Simulation summary

| Formula | Symmetry | Method | Remark | Magnetic moment per atom [Bohr magnetons per atom] |
|---|---|---|---|---|
| PdO2 | P42/mnm | r2SCAN | - | 0.06 |
| VTi₃S₆ | R-3 | r2SCAN | - | 0.00 |
| Ni2AlGe3 | P-4m2 | PBEsol | - | 0.00 |
| RhY₂Si | Amm2 | r2SCAN | - | 0.00 |
| VTiO₃ | R-3 | r²SCAN+U | - | 0.00 |
| CdBeGe₂P₄ | I-4 | r²SCANh | - | 0.00 |
| CuBa₂O₂Cl | R-3m | HSE06 | - | 0.00 |
| Au₃RhHf₂ | P4mm | r2SCAN | - | 0.00 |
| InSiS₃ | P-31m | HSE06+D3 | - | 0.00 |
| L12 Au₃Cu | - | r2SCAN | - | 0.00 |
| AgMg2GaS4 | Pmn21 | r2SCAN | - | 0.00 |
| LiSr2Fe2N3 | C2/c | r2SCAN | - | 0.00 |
| CdNd₂O₂Se₂ | P4₂/nmc | r²SCAN+rVV10 | 4f moments left out | 0.00 |
| GaKTe₂ | I-42d | r2SCAN | - | 0.00 |
| LaRhF6 | R-3 | r2SCAN | - | 0.00 |
| SnAg₆Mg | Pmm2 | r2SCAN | - | 0.00 |
| Hg₂GeS₄ | I-42m | HSE06 | - | 0.00 |
| CsSb2S4 | P-1 | r2SCAN | - | 0.00 |
| In₆Tl₂PdHo₂ | P4/mmm | r2SCAN | 4f moments left out | 0.00 |
| Cu3TaTe2S2 | Cmm2 | HSEsol | - | 0.00 |
| MnCoAs | Pnma | r2SCAN | - | 1.03 |
| La2AgP2O | C2/m | HSE06 | - | 0.00 |
| Ca₂CuP₂O₈ | C2/m | r²SCAN+U | - | 0.00 |
| WB₄ | P6₃/mmc | r2SCAN | - | 0.00 |